DFT results

Formula & Case & Method & Remark & Result \\
\hline
gas-phase reaction Ru(CO)4(PF3) → Ru(CO)4 + PF3 & - & a collision-limit estimate on r2SCAN-D4//PBE0-D3(BJ) & not checked against measurements & log10(k∞,max/s⁻¹) at 200 °C 2.1; log10(k∞,max/s⁻¹) at 300 °C 5.0; log10(k∞,max/s⁻¹) at 400 °C 7.0 \\
gas-phase reaction Si(CH2SiMe3)Cl3 → SiCl3 + CH2SiMe3 & - & a collision-limit estimate on r2SCAN-D4//PBE0-D3(BJ) & not checked against measurements & log10(k∞,max/s⁻¹) at 200 °C -19.6; log10(k∞,max/s⁻¹) at 300 °C -12.5; log10(k∞,max/s⁻¹) at 400 °C -7.6 \\
gas-phase reaction CoCp(CO)(NH3) → CoCp(CO) + NH3 & - & a collision-limit estimate on PBE0-D3(BJ) & not checked against measurements; a ground state's spin is unsure & log10(k∞,max/s⁻¹) at 200 °C 10.8; log10(k∞,max/s⁻¹) at 300 °C 11.7; log10(k∞,max/s⁻¹) at 400 °C 12.4 \\
the gas-phase reaction SnCpCl3 → SnCl3 + Cp & - & a collision-limit estimate on ωB97M(2)//PBE0-D3(BJ) & not checked against measurements & log10(k∞,max/s⁻¹) at 200 °C -5.6; log10(k∞,max/s⁻¹) at 300 °C -1.2; log10(k∞,max/s⁻¹) at 400 °C 1.9 \\
the gas-phase reaction TiMe(OMe)3 → Ti(OMe)3 + Me & - & a collision-limit estimate on ωB97M-V//PBE0-D3(BJ) & not checked against measurements & log10(k∞,max/s⁻¹) at 200 °C -5.5; log10(k∞,max/s⁻¹) at 300 °C -1.1; log10(k∞,max/s⁻¹) at 400 °C 2.0 \\
gas-phase reaction TiCl3(NHtBu) → TiCl3 + NHtBu & - & a collision-limit estimate on ωB97M-V//PBE0-D3(BJ) & not checked against measurements; unsure, as CCSD(T) disagrees & log10(k∞,max/s⁻¹) at 200 °C -14.1; log10(k∞,max/s⁻¹) at 300 °C -8.3; log10(k∞,max/s⁻¹) at 400 °C -4.1 \\
the gas-phase reaction AsMe → As + Me & - & a collision-limit estimate on CCSD(T)//PBE0-D3(BJ) & not checked against measurements & log10(k∞,max/s⁻¹) at 200 °C -8.7; log10(k∞,max/s⁻¹) at 300 °C -4.4; log10(k∞,max/s⁻¹) at 400 °C -1.4 \\
the gas-phase reaction Zr(NMe2)4(NH3) → Zr(NMe2)4 + NH3 & - & a collision-limit estimate on PBE0-D3(BJ) & not checked against measurements & log10(k∞,max/s⁻¹) at 200 °C 12.9 \\
gas-phase reaction BI → B + I & - & a collision-limit estimate on PBE0-D3(BJ) & not checked against measurements & log10(k∞,max/s⁻¹) at 200 °C -21.5; log10(k∞,max/s⁻¹) at 300 °C -15.1; log10(k∞,max/s⁻¹) at 400 °C -10.6 \\
the gas-phase reaction InHF2 → InF2 + H & - & a collision-limit estimate on PBE0-D3(BJ) & not checked against measurements & log10(k∞,max/s⁻¹) at 200 °C -13.8; log10(k∞,max/s⁻¹) at 300 °C -8.5; log10(k∞,max/s⁻¹) at 400 °C -4.8 \\
gas-phase reaction Ti(SiMe3)(OMe)3 → Ti(OMe)3 + SiMe3 & - & a collision-limit estimate on ωB97M(2)//PBE0-D3(BJ) & not checked against measurements & log10(k∞,max/s⁻¹) at 200 °C -1.5; log10(k∞,max/s⁻¹) at 300 °C 2.5; log10(k∞,max/s⁻¹) at 400 °C 5.2 \\
gas-phase reaction [AlEt3]2 → 2 AlEt3 & - & a collision-limit estimate on ωB97M-V//PBE0-D3(BJ) & not checked against measurements & log10(k∞,max/s⁻¹) at 200 °C 10.1; log10(k∞,max/s⁻¹) at 300 °C 11.8; log10(k∞,max/s⁻¹) at 400 °C 13.0 \\
the gas-phase reaction HfEt(NMe2)3 → Hf(NMe2)3 + Et & - & a collision-limit estimate on r2SCAN-D4//PBE0-D3(BJ) & not checked against measurements & log10(k∞,max/s⁻¹) at 200 °C -11.5; log10(k∞,max/s⁻¹) at 300 °C -6.1; log10(k∞,max/s⁻¹) at 400 °C -2.3 \\
gas-phase reaction Sb(SiMe3)Cl2 → SbCl2 + SiMe3 & - & a collision-limit estimate on ωB97M-V//PBE0-D3(BJ) & not checked against measurements & log10(k∞,max/s⁻¹) at 200 °C -8.5; log10(k∞,max/s⁻¹) at 300 °C -3.7; log10(k∞,max/s⁻¹) at 400 °C -0.3 \\
the gas-phase reaction CoCl2(PMe3) → CoCl2 + PMe3 & - & a collision-limit estimate on CCSD(T)//PBE0-D3(BJ) & not checked against measurements; a ground state's spin is unsure & log10(k∞,max/s⁻¹) at 200 °C 3.1; log10(k∞,max/s⁻¹) at 300 °C 5.5; log10(k∞,max/s⁻¹) at 400 °C 7.2 \\
gas-phase reaction Si(CH2SiMe3)(NMe2)3 → Si(NMe2)3 + CH2SiMe3 & - & a collision-limit estimate on ωB97M(2)//PBE0-D3(BJ) & not checked against measurements & log10(k∞,max/s⁻¹) at 200 °C -21.4; log10(k∞,max/s⁻¹) at 300 °C -13.8; log10(k∞,max/s⁻¹) at 400 °C -8.5 \\
gas-phase reaction InMe(NH2)2 → InMe(NH2) + NH2 & - & a collision-limit estimate on CCSD(T)//PBE0-D3(BJ) & not checked against measurements & log10(k∞,max/s⁻¹) at 200 °C -15.5; log10(k∞,max/s⁻¹) at 300 °C -9.6; log10(k∞,max/s⁻¹) at 400 °C -5.4 \\
gas-phase reaction InHF2 → InHF + F & - & a collision-limit estimate on ωB97M-V//PBE0-D3(BJ) & not checked against measurements & log10(k∞,max/s⁻¹) at 200 °C -34.5; log10(k∞,max/s⁻¹) at 300 °C -25.5; log10(k∞,max/s⁻¹) at 400 °C -19.2 \\
gas-phase reaction Mo(EtCp)(CO)2(NO) → Mo(EtCp)(CO)2 + NO & - & a collision-limit estimate on ωB97M(2)//PBE0-D3(BJ) & not checked against measurements; a ground state's spin is unsure & log10(k∞,max/s⁻¹) at 200 °C -20.5; log10(k∞,max/s⁻¹) at 300 °C -13.6; log10(k∞,max/s⁻¹) at 400 °C -8.8 \\
the gas-phase reaction Co(MeCp)(C2H4)2 → Co(MeCp)(C2H4) + C2H4 & - & a collision-limit estimate on PBE0-D3(BJ) & not checked against measurements; at the collision or kT/h limit & log10(k∞,max/s⁻¹) at 200 °C 13.0; log10(k∞,max/s⁻¹) at 300 °C 13.1; log10(k∞,max/s⁻¹) at 400 °C 13.1 \\
gas-phase reaction [Hf(NH2)4]2 → 2 Hf(NH2)4 & - & a collision-limit estimate on CCSD(T)//PBE0-D3(BJ) & not checked against measurements & log10(k∞,max/s⁻¹) at 200 °C 1.7; log10(k∞,max/s⁻¹) at 300 °C 5.1; log10(k∞,max/s⁻¹) at 400 °C 7.5 \\
the gas-phase reaction GaMe2(hmds) → GaMe2 + hmds & hmds: bis(trimethylsilyl)amido & a collision-limit estimate on CCSD(T)//PBE0-D3(BJ) & not checked against measurements & log10(k∞,max/s⁻¹) at 200 °C -25.1; log10(k∞,max/s⁻¹) at 300 °C -17.2; log10(k∞,max/s⁻¹) at 400 °C -11.6 \\
the gas-phase reaction Si(tBu)(OMe)3 → Si(OMe)3 + tBu & - & a collision-limit estimate on PBE0-D3(BJ) & not checked against measurements & log10(k∞,max/s⁻¹) at 200 °C -17.0; log10(k∞,max/s⁻¹) at 300 °C -10.5; log10(k∞,max/s⁻¹) at 400 °C -5.9 \\
gas-phase reaction AuMe3(NH3) → AuMe3 + NH3 & - & a collision-limit estimate on CCSD(T)//PBE0-D3(BJ) & not checked against measurements & log10(k∞,max/s⁻¹) at 200 °C 5.6; log10(k∞,max/s⁻¹) at 300 °C 7.7; log10(k∞,max/s⁻¹) at 400 °C 9.1 \\
gas-phase reaction TeH(NCO) → TeH + NCO & - & a collision-limit estimate on PBE0-D3(BJ) & not checked against measurements; spin-orbit coupling is treated only roughly & log10(k∞,max/s⁻¹) at 200 °C -9.6; log10(k∞,max/s⁻¹) at 300 °C -5.0; log10(k∞,max/s⁻¹) at 400 °C -1.7 \\
gas-phase reaction GeH3(NEtMe) → GeH2(NEtMe) + H & - & a collision-limit estimate on ωB97M-V//PBE0-D3(BJ) & not checked against measurements & log10(k∞,max/s⁻¹) at 200 °C -19.5; log10(k∞,max/s⁻¹) at 300 °C -13.2; log10(k∞,max/s⁻¹) at 400 °C -8.7 \\
gas-phase reaction GaBr3(AsH3) → GaBr3 + AsH3 & - & a collision-limit estimate on CCSD(T)//PBE0-D3(BJ) & not checked against measurements; at the collision or kT/h limit & log10(k∞,max/s⁻¹) at 400 °C 13.1 \\
the gas-phase reaction FeCpI(CO)2 → FeCp(CO)2 + I & - & a collision-limit estimate on r2SCAN-D4//PBE0-D3(BJ) & not checked against measurements & log10(k∞,max/s⁻¹) at 200 °C -4.4; log10(k∞,max/s⁻¹) at 300 °C -0.6; log10(k∞,max/s⁻¹) at 400 °C 2.0 \\
the gas-phase reaction VFCl3 → VCl3 + F & - & a collision-limit estimate on ωB97M-V//PBE0-D3(BJ) & not checked against measurements; unsure, as CCSD(T) disagrees & log10(k∞,max/s⁻¹) at 200 °C -29.7; log10(k∞,max/s⁻¹) at 300 °C -21.5; log10(k∞,max/s⁻¹) at 400 °C -15.8 \\
the gas-phase reaction Pb(OiPr)2 → Pb(OiPr) + OiPr & - & a collision-limit estimate on ωB97M(2)//PBE0-D3(BJ) & not checked against measurements & log10(k∞,max/s⁻¹) at 200 °C -12.3; log10(k∞,max/s⁻¹) at 300 °C -6.7; log10(k∞,max/s⁻¹) at 400 °C -2.7 \\
gas-phase reaction SiF3(NC4H8) → SiF3 + NC4H8 & NC4H8: pyrrolidino & a collision-limit estimate on r2SCAN-D4//PBE0-D3(BJ) & not checked against measurements & log10(k∞,max/s⁻¹) at 200 °C -25.0; log10(k∞,max/s⁻¹) at 300 °C -17.2; log10(k∞,max/s⁻¹) at 400 °C -11.8 \\
gas-phase reaction InF3(NMe3) → InF3 + NMe3 & - & a collision-limit estimate on r2SCAN-D4//PBE0-D3(BJ) & not checked against measurements & log10(k∞,max/s⁻¹) at 200 °C 0.2; log10(k∞,max/s⁻¹) at 300 °C 3.4; log10(k∞,max/s⁻¹) at 400 °C 5.6 \\